An Al–F defect pair (Al_Hf–F_O) in HfZrO4 [Pc, no. 7] (polar orthorhombic phase, Hf and Zr in alternate (001) planes, charge -1, spin 1/2, on the O site with 2 Hf and 1 Zr at a mean 2.11 Å, about C1 symmetry, nucleus: O with 2 Hf at 2.03 to 2.16 Å and 1 Zr at 2.12 Å, 3.51 Å from the atom with the most spin) was studied in DD-PBE0 on HSE06 geometries, where its isotropic ¹⁷O hyperfine coupling a equals -21.2 MHz, its axial ¹⁷O hyperfine coupling b (A∥ = a + 2b) equals -3.37 MHz, its quadrupole coupling eQVzz/h of ¹⁷O equals 1.70 MHz and its net spin on the atom (in its Voronoi cell) equals 0.052 electrons.
Within r2SCAN on HSE06 geometries, a Mg–Si defect pair (Mg_Al–Si_Al) in corundum (Al2O3) (charge -1, spin 1/2, about C1 symmetry, nucleus: O with 3 Al at 1.79 to 1.92 Å, 2.32 Å from the atom with the most spin) (remark: this charge is never the stable one; in a test radical the isotropic part was over 25% off the all-electron value) is found to have an isotropic ¹⁷O hyperfine coupling a of -97.1 MHz and an axial ¹⁷O hyperfine coupling b (A∥ = a + 2b) of -11.1 MHz.
Zn on Mg's site in MgO [Fm-3m] (charge +1, spin 1/2, about D2h symmetry, nucleus: O with 1 Zn at 2.07 Å and 5 Mg at 2.11 to 2.16 Å, 2.9 Å from the atom with the most spin, mean of 2 alike) was studied in PBEsol on HSE06 geometries (remark: not a gapped ground state in this method), where its isotropic ¹⁷O hyperfine coupling a equals -5.98 MHz, its axial ¹⁷O hyperfine coupling b (A∥ = a + 2b) equals -12.9 MHz, its quadrupole coupling eQVzz/h of ¹⁷O equals -3.04 MHz and its net spin on the atom (in its Voronoi cell) equals 0.084 electrons.
Within r2SCAN on HSE06 geometries, an In–Ti defect pair (In_Hf–Ti_Hf) in baddeleyite-type HfO2 (charge 0, spin 1/2, about C1 symmetry, nucleus: O with 1 Ti at 2.05 Å, 1 Hf at 2.21 Å and 1 In at 2.34 Å, with the most spin) (remark: a lower, rearranged state exists; in a test radical the isotropic part was over 25% off the all-electron value) is found to have an isotropic ¹⁷O hyperfine coupling a of -90.2 MHz and an axial ¹⁷O hyperfine coupling b (A∥ = a + 2b) of -113 MHz.
A N–O defect pair (N_O–O_N) in sinoite (Si2N2O) (charge -1, spin 1/2, about C1 symmetry, nucleus: O with 2 Si at 1.62 to 1.67 Å, part of the defect, 2.87 Å from the atom with the most spin) was studied in DD-PBE0 on HSE06 geometries (remark: this charge is never the stable one), where its isotropic ¹⁷O hyperfine coupling a equals 0.30 MHz, its axial ¹⁷O hyperfine coupling b (A∥ = a + 2b) equals -0.16 MHz, its quadrupole coupling eQVzz/h of ¹⁷O equals -5.05 MHz and its net spin on the atom (in its Voronoi cell) equals 0.000 electrons.
Within PBEsol on HSE06 geometries, Co at the In position (Co_In) in bixbyite In2O3 [Ia-3, no. 206] (charge -1, spin 3/2, on the In site with 6 O at a mean 2.19 Å, about C2 symmetry, nucleus: O with 3 In at 2.11 to 2.19 Å and 1 Co at 2.21 Å, 2.21 Å from the atom with the most spin, mean of 2 alike) is found to have an isotropic ¹⁷O hyperfine coupling a of -11.5 MHz, an axial ¹⁷O hyperfine coupling b (A∥ = a + 2b) of -3.41 MHz, a quadrupole coupling eQVzz/h of ¹⁷O of -1.38 MHz and a net spin on the atom (in its Voronoi cell) of 0.067 electrons.
Within HSE06, B on Si's site next to a vacancy of O in HfSiO4 [I41/amd] (charge +2, spin 1/2, about Cs symmetry, nucleus: O with 1 Si at 1.63 Å and 2 Hf at 2.09 to 2.40 Å, 2.57 Å from the atom with the most spin, mean of 2 alike) is found to have an isotropic ¹⁷O hyperfine coupling a of -12.2 MHz, an axial ¹⁷O hyperfine coupling b (A∥ = a + 2b) of -11.2 MHz, a quadrupole coupling eQVzz/h of ¹⁷O of 3.15 MHz, a field-gradient asymmetry η of 0.72, a net spin on the atom (in its Voronoi cell) of 0.061 electrons and a net s spin on the atom (in its PAW sphere) of 0.002 electrons.
A Ga–Na defect pair (Ga_Si–Na_i) in α-quartz SiO2 [P3221, no. 154] (charge +1, spin 1/2, about C1 symmetry, nucleus: O with 1 Si at 1.70 Å and 1 Ga at 1.97 Å, with the most spin) was studied in DD-PBE0 on HSE06 geometries (remark: HSE06, which gave the structure, may spread the hole too far), where its isotropic ¹⁷O hyperfine coupling a equals -64.7 MHz, its axial ¹⁷O hyperfine coupling b (A∥ = a + 2b) equals -136 MHz, its quadrupole coupling eQVzz/h of ¹⁷O equals -14.7 MHz and its net spin on the atom (in its Voronoi cell) equals 0.911 electrons.
Within PBEsol on HSE06 geometries, Ag at the Ti position (Ag_Ti) in rutile TiO2 (charge -2, spin 1/2, about C2h symmetry, nucleus: O with 2 Ti at 1.87 to 1.92 Å and 1 Ag at 2.10 Å, 2.1 Å from the atom with the most spin, mean of 2 alike) is found to have an isotropic ¹⁷O hyperfine coupling a of -39.7 MHz, an axial ¹⁷O hyperfine coupling b (A∥ = a + 2b) of -21.5 MHz, a quadrupole coupling eQVzz/h of ¹⁷O of -4.05 MHz and a net spin on the atom (in its Voronoi cell) of 0.140 electrons.
A Ge–vacancy defect pair (Ge_La–Va_La) in hexagonal La2O3 [P-3m1, no. 164] (charge -1, spin 1/2, about C1 symmetry, nucleus: O with 1 Ge at 1.76 Å and 3 La at 2.56 to 2.95 Å, 2.66 Å from the atom with the most spin) was studied in PBEsol on HSE06 geometries (remark: this charge is never the stable one), where its isotropic ¹⁷O hyperfine coupling a equals -12.9 MHz, its axial ¹⁷O hyperfine coupling b (A∥ = a + 2b) equals -20.4 MHz, its quadrupole coupling eQVzz/h of ¹⁷O equals -5.07 MHz and its net spin on the atom (in its Voronoi cell) equals 0.132 electrons.
Within PBEsol on HSE06 geometries, a Ti–O defect pair (Ti_Zr–O_i) in monoclinic ZrO2 (charge -1, spin 1/2, about C1 symmetry, nucleus: O with 3 Zr at 2.06 to 2.12 Å, 4.46 Å from the atom with the most spin) (remark: this charge is never the stable one) is found to have an isotropic ¹⁷O hyperfine coupling a of -5.09 MHz, an axial ¹⁷O hyperfine coupling b (A∥ = a + 2b) of -4.59 MHz, a quadrupole coupling eQVzz/h of ¹⁷O of -0.59 MHz and a net spin on the atom (in its Voronoi cell) of 0.029 electrons.
Within DD-PBE0 on HSE06 geometries, Nb at the Ga position (Nb_Ga) in β-Ga2O3 [C2/m, no. 12] (charge +1, spin 1/2, on the Ga site with 6 O at a mean 2.00 Å, about Cs symmetry, nucleus: O with 2 Ga at 1.85 to 1.97 Å and 1 Nb at 2.00 Å, 2.0 Å from the atom with the most spin, mean of 2 alike) is found to have an isotropic ¹⁷O hyperfine coupling a of 4.26 MHz, an axial ¹⁷O hyperfine coupling b (A∥ = a + 2b) of -4.66 MHz, a quadrupole coupling eQVzz/h of ¹⁷O of -3.09 MHz and a net spin on the atom (in its Voronoi cell) of 0.042 electrons.
Within HSE06, La at the Zr position (La_Zr) in zircon (ZrSiO4) (charge +1, spin 1, about C1 symmetry, nucleus: O with 1 Si at 1.66 Å and 2 Zr at 2.23 to 2.29 Å, 5.67 Å from the atom with the most spin) (remark: the defect's images may have set the spin's place) is found to have an isotropic ¹⁷O hyperfine coupling a of -22.6 MHz, an axial ¹⁷O hyperfine coupling b (A∥ = a + 2b) of -28.7 MHz, a net spin on the atom (in its Voronoi cell) of 0.350 electrons, a net s spin on the atom (in its PAW sphere) of 0.008 electrons and a net p spin on the atom (in its PAW sphere) of 0.301 electrons.
A Si–vacancy defect pair (Si_Y–Va_Y) in cubic Y2O3 [Ia-3, no. 206] (charge -1, spin 1/2, on the Y site with 6 O at a mean 2.28 Å and the Y site with 6 O at a mean 2.28 Å, about C1 symmetry, nucleus: O with 4 Y at 2.21 to 2.33 Å, 2.78 Å from the atom with the most spin) was studied in r2SCAN on HSE06 geometries (remark: this charge is never the stable one; in a test radical the isotropic part was over 25% off the all-electron value), where its isotropic ¹⁷O hyperfine coupling a equals -13.6 MHz and its axial ¹⁷O hyperfine coupling b (A∥ = a + 2b) equals -8.99 MHz.
Within r2SCAN on HSE06 geometries, an Al–Al defect pair (Al_Ge–Al_Ge) in rutile GeO2 (charge -1, spin 1/2, about Cs symmetry, nucleus: O with 2 Ge at 1.85 to 1.87 Å and 1 Al at 1.91 Å, 2.67 Å from the atom with the most spin, mean of 2 alike) (remark: in a test radical the isotropic part was over 25% off the all-electron value) is found to have an isotropic ¹⁷O hyperfine coupling a of -6.02 MHz and an axial ¹⁷O hyperfine coupling b (A∥ = a + 2b) of -6.43 MHz.
Within DD-PBE0 on HSE06 geometries, Rh at the Zn position (Rh_Zn) in zincite (ZnO) (charge +1, spin 1, about C3v symmetry, nucleus: O with 4 Zn at 1.96 to 1.98 Å, 4.97 Å from the atom with the most spin, mean of 6 alike) is found to have an isotropic ¹⁷O hyperfine coupling a of -1.49 MHz, an axial ¹⁷O hyperfine coupling b (A∥ = a + 2b) of -0.46 MHz, a quadrupole coupling eQVzz/h of ¹⁷O of -0.26 MHz and a net spin on the atom (in its Voronoi cell) of 0.004 electrons.